{"compound": "rutile titanium dioxide", "space_group": "P42/mnm", "method": "HSE06", "calculated smallest direct gap [eV]": 3.335, "experiment": "smallest direct gap = 3.2 eV (rutile)"}
{"compound": "rhombohedral RuV3O6", "space_group": "R3m", "method": "PBE", "remark": "doubtful", "D(E) averaged from about 0.2 eV below to about 0.2 eV above EF [states/eV per atom]": 0.613}
{"compound": "monoclinic Y2TaNbO8", "space_group": "P2", "system": "at a pressure of 12 GPa", "method": "HSE06@PBE", "calculated smallest direct gap [eV]": 5.852}
{"compound": "orthorhombic Fe2CoNi", "space_group": "Pmm2", "method": "EAM (force field)", "volume [Å³ per atom]": 11}